{"formula": "AuPd2Ni3Se8", "sg": "No. 160", "case": "197Au Mössbauer spectroscopy", "xc": "DFT (r2SCAN)", "quadrupole splitting (Au) [mm/s]": -0.92, "field gradient Vzz (Au) [×10²¹ V/m²]": -8.63, "field gradient's asymmetry (Au)": 0.00}
{"formula": "Ir2TaScLa", "sg": "No. 119", "case": "193Ir Mössbauer spectroscopy", "xc": "DFT (r2SCAN)", "quadrupole splitting (Ir) [mm/s]": -3.47, "field gradient Vzz (Ir) [×10²¹ V/m²]": -21.3, "field gradient's asymmetry (Ir)": 0.60}
{"formula": "6H-Ir2InBa3O9", "case": "193Ir Mössbauer spectroscopy", "xc": "DFT (r2SCAN)", "quadrupole splitting (Ir) [mm/s]": 4.96, "field gradient Vzz (Ir) [×10²¹ V/m²]": 32.2, "field gradient's asymmetry (Ir)": 0.00}
{"formula": "Au6La2Sr", "sg": "No. 191", "case": "197Au Mössbauer spectroscopy", "xc": "DFT (r2SCAN)", "quadrupole splitting (Au) [mm/s]": 3.53, "field gradient Vzz (Au) [×10²¹ V/m²]": 32.6, "field gradient's asymmetry (Au)": 0.38}
{"formula": "La3AuGeSe7", "sg": "P63", "case": "197Au Mössbauer spectrum", "xc": "r2SCAN+rVV10", "quadrupole splitting (Au) [mm/s]": 3.70, "field gradient Vzz (Au) [×10²¹ V/m²]": 34.9, "field gradient's asymmetry (Au)": 0.00}
{"formula": "IrSr2Rb2O6", "sg": "No. 12", "case": "193Ir Mössbauer spectroscopy", "xc": "DFT (r2SCAN)", "quadrupole splitting (Ir) [mm/s]": 0.18, "field gradient Vzz (Ir) [×10²¹ V/m²]": 1.17, "field gradient's asymmetry (Ir)": 0.20}
{"formula": "Sn8AuLa2", "sg": "No. 123", "case": "197Au Mössbauer spectroscopy", "xc": "DFT (r2SCAN)", "quadrupole splitting (Au) [mm/s]": 0.34, "field gradient Vzz (Au) [×10²¹ V/m²]": 3.20, "field gradient's asymmetry (Au)": 0.00}
{"formula": "IrCoCr2", "sg": "No. 25", "case": "193Ir Mössbauer spectroscopy", "xc": "DFT (r2SCAN)", "quadrupole splitting (Ir) [mm/s]": -1.63, "field gradient Vzz (Ir) [×10²¹ V/m²]": -9.35, "field gradient's asymmetry (Ir)": 0.90}
{"formula": "La6IrPt2Br3", "sg": "C2/m", "case": "193Ir Mössbauer spectrum", "xc": "r2SCAN+rVV10", "quadrupole splitting (Ir) [mm/s]": -3.65, "field gradient Vzz (Ir) [×10²¹ V/m²]": -22.3, "field gradient's asymmetry (Ir)": 0.62}
{"formula": "AuAgZr", "sg": "No. 44", "case": "197Au Mössbauer spectroscopy", "xc": "DFT (r2SCAN)", "quadrupole splitting (Au) [mm/s]": 0.56, "field gradient Vzz (Au) [×10²¹ V/m²]": 4.76, "field gradient's asymmetry (Au)": 0.80}
{"formula": "Ir2HfSi2", "sg": "No. 139", "case": "193Ir Mössbauer spectroscopy", "xc": "DFT (r2SCAN)", "quadrupole splitting (Ir) [mm/s]": 0.78, "field gradient Vzz (Ir) [×10²¹ V/m²]": 5.03, "field gradient's asymmetry (Ir)": 0.00}
{"formula": "SnAu2Er2", "sg": "No. 136", "case": "197Au Mössbauer spectroscopy", "xc": "DFT (r2SCAN)", "quadrupole splitting (Au) [mm/s]": -1.06, "field gradient Vzz (Au) [×10²¹ V/m²]": -9.17, "field gradient's asymmetry (Au)": 0.74}
{"formula": "Na3Pd3IrO8", "sg": "C2/m", "case": "193Ir Mössbauer spectrum", "xc": "DFT (r2SCAN)", "quadrupole splitting (Ir) [mm/s]": 6.64, "field gradient Vzz (Ir) [×10²¹ V/m²]": 42.5, "field gradient's asymmetry (Ir)": 0.28}
{"formula": "Pd3Ir2", "sg": "No. 166", "case": "193Ir Mössbauer spectroscopy", "xc": "DFT (r2SCAN)", "quadrupole splitting (Ir) [mm/s]": 0.75, "field gradient Vzz (Ir) [×10²¹ V/m²]": 4.84, "field gradient's asymmetry (Ir)": 0.00}
{"formula": "Ag2AuSb", "sg": "P4/mmm", "case": "197Au Mössbauer spectrum", "xc": "DFT (r2SCAN)", "quadrupole splitting (Au) [mm/s]": -0.14, "field gradient Vzz (Au) [×10²¹ V/m²]": -1.28, "field gradient's asymmetry (Au)": 0.00}
{"formula": "Sc2Pd3Au3", "sg": "R32", "case": "197Au Mössbauer spectrum", "xc": "DFT (r2SCAN)", "quadrupole splitting (Au) [mm/s]": -2.31, "field gradient Vzz (Au) [×10²¹ V/m²]": -19.5, "field gradient's asymmetry (Au)": 0.86}
{"formula": "AuSe2O5", "sg": "No. 15", "case": "197Au Mössbauer spectroscopy", "xc": "r2SCAN+rVV10", "quadrupole splitting (Au) [mm/s]": 2.13, "field gradient Vzz (Au) [×10²¹ V/m²]": 20.1, "field gradient's asymmetry (Au)": 0.12}
{"formula": "MgIr2Al2", "sg": "P4/mbm", "case": "193Ir Mössbauer spectrum", "xc": "DFT (r2SCAN)", "quadrupole splitting (Ir) [mm/s]": -4.17, "field gradient Vzz (Ir) [×10²¹ V/m²]": -25.5, "field gradient's asymmetry (Ir)": 0.62}
{"formula": "Zr3Ir2PdAl3", "sg": "P-62m", "case": "193Ir Mössbauer spectrum", "xc": "DFT (r2SCAN)", "quadrupole splitting (Ir) [mm/s]": 6.89, "field gradient Vzz (Ir) [×10²¹ V/m²]": 44.7, "field gradient's asymmetry (Ir)": 0.00}
{"formula": "Sn4AuPt3Ba2", "sg": "No. 115", "case": "197Au Mössbauer spectroscopy", "xc": "DFT (r2SCAN)", "quadrupole splitting (Au) [mm/s]": 0.59, "field gradient Vzz (Au) [×10²¹ V/m²]": 5.60, "field gradient's asymmetry (Au)": 0.00}
{"formula": "UAuFrSe3", "sg": "No. 63", "case": "197Au Mössbauer spectroscopy", "xc": "r2SCAN+rVV10", "quadrupole splitting (Au) [mm/s]": -1.02, "field gradient Vzz (Au) [×10²¹ V/m²]": -9.64, "field gradient's asymmetry (Au)": 0.02}
{"formula": "Bi4AuPt3Sr2", "sg": "No. 115", "case": "197Au Mössbauer spectroscopy", "xc": "r2SCAN+rVV10", "quadrupole splitting (Au) [mm/s]": -0.57, "field gradient Vzz (Au) [×10²¹ V/m²]": -5.41, "field gradient's asymmetry (Au)": 0.00}
{"formula": "CaYPdAu", "sg": "Amm2", "case": "197Au Mössbauer spectrum", "xc": "DFT (r2SCAN)", "quadrupole splitting (Au) [mm/s]": 1.34, "field gradient Vzz (Au) [×10²¹ V/m²]": 12.6, "field gradient's asymmetry (Au)": 0.22}
{"formula": "Zn2AuIr", "sg": "No. 65", "case": "193Ir Mössbauer spectroscopy", "xc": "DFT (r2SCAN)", "quadrupole splitting (Ir) [mm/s]": 2.73, "field gradient Vzz (Ir) [×10²¹ V/m²]": 16.7, "field gradient's asymmetry (Ir)": 0.63}